Computed values

| crystal | symmetry | system | theory | remark | result |
|---|---|---|---|---|---|
| Pd6Au5Al | #71 | neutral Pd monovacancy (V_{Pd}) (next to 1 Al, 7 Au and 5 Pd), 24-atom supercell | DFT-r2SCAN | - | mean outward shift of the defect site's first shell of neighbours -0.059 Å; largest shift of a host atom 0.246 Å |
| Ca3Ga2Ge4 | #12 | In dopant on a Ge site (In_{Ge}) (next to 1 Ga and 2 Ge), 1 in every 12 substituted | DFT-PBEsol | - | density of states within about 0.4 eV of the Fermi level 0.256 states/eV per atom |
| SrAgP | #194 | - | DFT-HSE06 | - | energy of formation -0.84 eV/atom |
| VCu4Ru4 | I4/mmm | - | DFT-r2SCAN | - | density of states within about 0.4 eV of the Fermi level 0.862 states/eV per atom |
| Ca3STe2 | #164 | (11-20) slab, 8.6 Å thick | DFT-r2SCAN | - | calculated smallest direct gap 2.450 eV |
| Ti4Pt3NiGe4 | Amm2 | As substituting for Ge (next to 4 Pt), 1 in 8 | DFT-PBEsol | - | substitution energy 0.60 eV |
| Au3Sb2 | #72 | (010) slab, 17.0 Å thick | PET-OMAD-S (machine-learned potential) | - | surface energy 0.45 J/m2 |
| Pt2PdB | #63 | (100) slab, 8.4 Å thick | DFT-PBEsol | doubtful: the cell, or its vacuum, may be too small for this result | surface energy 1.95 J/m2 |
| Cu3Au-type Ni3In | - | - | DFT-PBEsol | - | volume 12.5 Å³/atom |
| Mo2Ir3Pt3 | #6 | - | DFT (LDA) | doubtful: it includes the strain energy of another functional's geometry | energy of mixing from MoIr3 and MoPt3 in the P63/mmc structure 68.71 meV/atom |
| TiCoNi4Al4 | #1 | neutral antisite Ti on the Al sublattice (Ti_{Al}) (next to 2 Co and 6 Ni), 30-atom supercell, elemental reference states | DFT-r2SCAN | - | defect formation energy 0.35 eV |
| Ca2Ni4ZnP3 | #21 | S dopant on a P site (S_{P}) (5-fold site), 1 in every 9 substituted | DFT (LDA) | - | density of states within about 0.4 eV of the Fermi level 0.544 states/eV per atom |